Simulation summary

Formula & Case & Theory & Remark & Electronic reaction energy ΔE$_{r}$ [eV] & Reaction free energy at 200 °C with each gas at 1 bar [eV] & Reaction free energy at 300 °C with each gas at 1 bar [eV] & Reaction free energy at 400 °C with each gas at 1 bar [eV] \\
\hline
the reaction Ru(acac)2(CO)2(g) + 6 AlH3(N(CH3)3)(g) → RuAl6(s) + 6 N(CH3)3(g) + 2 CH3CHCH2(g) + 6 CO(g) + 10 H2(g) & acac: acetylacetonate & RPBE//rev-vdW-DF2 & this method missed its lab check, putting depositions too far uphill & 2.47 & -9.68 & -11.96 & -14.26 \\